First-principles data

At the r2SCAN+rVV10 level, a neutral Mg atom on Ga's site in 2×2 Ga adatom structure of clean GaN(0001) (slab model with a 1.05 nm² lateral cell) (remark: this method missed its lab check; the polar slab has an unscreened field) shows a segregation energy from the fifth atomic layer to an adatom's place (negative if favourable) of 0.82 eV, a segregation energy from the fifth atomic layer to the top atomic layer (a site that bears an adatom) (negative if favourable) of -0.35 eV, a segregation energy from the fifth atomic layer to the top atomic layer (a threefold site) (negative if favourable) of -0.60 eV and a total-energy difference E<sub>3</sub> − E<sub>5</sub> for segregation from the fifth to the third atomic layer of -0.13 eV.
At the RPBE//r2SCAN+rVV10 level, a neutral B atom on Al's site in 2×2 Al adatom structure of clean AlN(0001) (slab model with a 1.00 nm² lateral cell) (remark: r2SCAN+rVV10 missed its lab check) shows a segregation energy from the fifth atomic layer to an adatom's place (negative if favourable) of -1.21 eV, a segregation energy from the fifth atomic layer to the top atomic layer (a site that bears an adatom) (negative if favourable) of -0.61 eV, a segregation energy from the fifth atomic layer to the top atomic layer (a threefold site) (negative if favourable) of -0.96 eV and a total-energy difference E<sub>3</sub> − E<sub>5</sub> for segregation from the fifth to the third atomic layer of -0.14 eV.
At the r2SCAN+rVV10 level, a neutral Al atom on Ga's site in clean GaN(0001)-2×2 with Ga adatoms, strained by +3.0% in its plane (slab model with a 1.11 nm² lateral cell) (remark: this method missed its lab check) shows a segregation energy from the fifth atomic layer to an adatom's place (negative if favourable) of 2.09 eV, a segregation energy from the fifth atomic layer to the top atomic layer (a site that bears an adatom) (negative if favourable) of 0.61 eV, a segregation energy from the fifth atomic layer to the top atomic layer (a threefold site) (negative if favourable) of 0.33 eV and a total-energy difference E<sub>3</sub> − E<sub>5</sub> for segregation from the fifth to the third atomic layer of -0.10 eV.
At the HSE06-D3(BJ)//r2SCAN+rVV10 level, a neutral Sb atom on As's site in clean GaAs(111)B(2×2) slab (slab model with a 1.66 nm² lateral cell) (remark: r2SCAN+rVV10 missed its lab check) shows a segregation energy from the fifth atomic layer to an adatom's place (negative if favourable) of -0.55 eV, a segregation energy from the fifth atomic layer to the top atomic layer (a site that bears an adatom) (negative if favourable) of -0.14 eV, a segregation energy from the fifth atomic layer to the top atomic layer (a threefold site) (negative if favourable) of -0.24 eV and a total-energy difference E<sub>3</sub> − E<sub>5</sub> for segregation from the fifth to the third atomic layer of -0.03 eV.